| Compound | Space group | System | Method | Remark | Result |
|---|---|---|---|---|---|
| CoSiV | F-43m | - | DFT (PBE) | - | effective mass of electrons 0.35 m_e |
| Janus SnSSe | P3m1 | sheet, 5 layers | HSE06@PBE | - | computed lowest direct band-gap energy E_dir 1.322 eV |
| AgF6Si | P-1 | - | vdW-DF-cx | - | E_f -2.36 eV/atom |
| Sc2InGaAl4O12 | P1 | - | MACE-MPA-0 (machine-learned potential) | - | B0 155 GPa |
| LiNiO2(100) | C2/m | film 7.2 angstroms in thickness | DFT (PBE) | - | work function φ 6.51 eV |
| GeO4Si | Cmmm | - | DFT (PBE) | - | computed largest Eg near the Fermi energy 3.095 eV; computed E_LUMO − E_HOMO 3.095 eV |
| HfSe4Zr(010) | P21/m | film 5.9 angstroms in thickness | HSE06@PBE | - | computed lowest direct band-gap energy E_dir 1.644 eV |
| TiMoN2 | P-3m1 | (10-10) surface, 7.4 Å film | DFT (PBEsol) | - | work function φ 4.31 eV |
| CGeSi2 | P3m1 | Sb_Ge center, 1/9 substitution | DFT (PBE) | doubtful: it includes the strain energy of another functional's geometry | substitution energy E_sub 1.80 eV |
| Bi2Cs | Fd-3m | Cd_Bi center, 1/16 substitution | DFT (PBEsol) | - | substitution energy E_sub 0.44 eV |
| SnSi4 | R3m | Al substituting for Si (site 8 of 8), 1 in 32 | DFT (PBEsol) | - | a-axis length 3.990 angstrom; unit-cell edge length c 49.45 angstrom; average distance from the dopant site to its 4 nearest neighbors 2.439 angstrom; relative change in volume per atom 0.425 % |
| zinc-blende GeSi(110) | - | H-terminated 3.9 Å slab | PBE0@PBE | - | valence band maximum below the vacuum level 5.72 eV |
| MgZnO2 | P3m1 | (11-20) surface, 8.2 Å film | SevenNet-0+D3(BJ) (machine-learned potential) | - | γ_surf 1.45 J/m^2 |
| GeSi5Sn2 | P3m1 | Al_Ge center, 1/4 substitution | DFT (PBE) | - | a-axis length 4.086 angstrom; unit-cell edge length c 13.56 angstrom; average distance from the dopant site to its 4 nearest neighbors 2.465 angstrom; relative change in volume per atom 0.148 % |
| Ca4AlBi | P4mm | Y substituting for Ca (5-fold site), 1 in 16 | DFT (PBE) | - | substitution energy E_sub 0.56 eV |
| In2Te3 | R-3m | Bi_Te center (6-fold site), 1/21 substitution | PBE+D3(BJ) | - | a-axis length 4.285 angstrom; average distance from the dopant site to its 6 nearest neighbors 3.134 angstrom; relative change in volume per atom -0.028 % |
| PdNi3 | P21/m | (010) surface, 3.6 Å film | DFT (PBEsol) | - | work function φ 5.13 eV |
| PbSe2Ta(11-20) | P-6m2 | film 8.5 angstroms in thickness | AM05 | doubtful | D(E) averaged from about 0.2 eV below to about 0.2 eV above EF 0.321 states/eV per atom |
| Al2NP | P3m1 | Ga_Al center (3-fold site), biaxially strained by -0.5% in the ordered crystal's own (0001) plane, 1 out of 18 | PET-OMat-S (machine-learned potential) | - | substitution energy E_sub 1.22 eV |
| AlGe2SnY2 | - | (100) film, film thickness ~10 Å, plane indexed on the ordered lattice, La replacing the outermost Y atoms | DFT (PBEsol) | - | computed bandgap 0.00 eV |
| Cd2SeTe | P3m1 | Bi_Te center, 1/9 substitution | DFT-LDA | doubtful | net spin magnetisation per cell 0.163 μ_B; maximum atom-resolved spin moment 0.025 μ_B |
| AlBMo MAB phase(001) | Cmcm | film 4.6 angstroms in thickness | DFT (PBEsol) | - | work function φ 4.43 eV |
| MoNTi(100) | Imma | film 4.1 angstroms in thickness | r2SCAN meta-GGA | - | computed bandgap 0.00 eV |
| BiSb3Te6 | Cm | neutral V_Te center (next to 2 Bi), relative to the pure elements, supercell of 30 atoms | PET-MAD-S 1.6 (machine-learned potential) | doubtful: it includes the strain energy of another functional's geometry | formation energy E_f 1.03 eV |
| AlAs3Ga2InSb | Pmm2 | - | TPSS | - | D(E) averaged from about 0.4 eV below to about 0.4 eV above EF 0.025 states/eV per atom |
| As3In4Sb | P-43m | - | PBE+D3(BJ) | - | highest zone-center phonon frequency of the computed cell 201.6 cm⁻¹; mixing energy relative to InSb and InAs in the F-43m structure 16.62 meV atom⁻¹ |
| Al2As2GaP | P3m1 | neutral P_i center, cell size N_atoms = 24 | PBEsol+D3(BJ) | doubtful: the moment doesn't fit the electron count, so bands are partly filled on this k-mesh | net spin magnetisation per cell 0.556 μ_B; maximum atom-resolved spin moment 0.066 μ_B |
| CuSnO2 | P4mm | sheet, 3 layers | DFT-LDA | doubtful | work function φ 5.20 eV |
| TiPt3SSe7 | Pm | neutral Se vacancy (site 6 of 7), 24-atom cell | MS2 | - | D(E) averaged from about 0.4 eV below to about 0.4 eV above EF 0.264 states/eV per atom |
| SSb4Se5 | - | sheet | DFT (PBE) | - | electron affinity (EA) 4.95 eV |
| As2CaCo2(101) | I4/mmm | film 3.7 angstroms in thickness | DFT-LDA | doubtful: it includes the strain energy of another functional's geometry | γ_surf 1.29 J/m^2 |
| N3NbTi2 | I4/mmm | Mo_Nb center, 1/5 substitution | PET-MAD-S 1.6 (machine-learned potential) | - | substitution energy E_sub 1.76 eV |